crystal  symmetry  case  method  remark  result
SnSiO4  C2  under biaxial strain of +2.4% in the (010) plane, other dimensions fixed  PBE+D3(BJ)  -  calculated band gap 2.1 eV
MgSnPAs  R3m  -  PBE+SOC  -  calculated band gap 0.0 eV
Cd2SeTe  P-4m2  -  WC  -  calculated smallest direct gap 0.393 eV
Ti2SnSiO8  Pmmm  pressure: 4 GPa  DFT-PBEsol  -  hole mass (harmonic mean over directions) 1.815 m_e
In5N2P3  Cm  -3% biaxial strain in the (11-20) plane  PET-OMat-S (machine-learned potential)  -  volume 21 Å³/atom
SnSSe  P3m1  under biaxial strain of +1.6% in the (0001) plane, other dimensions fixed  PBE+D3(BJ)  -  hole mass (harmonic mean over directions) 0.715 m_e; energy relative to the unstrained cell 4.918 meV/atom; mean in-plane stress, positive in tension 2.151 GPa
Ba2ZrTiO6  P4mm  -  DFT (LDA)  -  formation energy -3.6 eV/atom
Hf2ZrTiO8  I-4  +1.2% biaxial strain in the (100) plane  DFT-PBEsol  doubtful  mean electron effective mass 2.55 m_e